compound; system; method; remark; result
tantalum(IV) sulfide (TaS2); two-dimensional crystal, +1.2% equibiaxial in-plane strain; PBEsol; without LO-TO splitting; maximum zone-center phonon frequency (no LO-TO splitting) 390 cm⁻¹
Ta4SeS; two-dimensional crystal; PBE; doubtful; E_vac − E_F 3.68 eV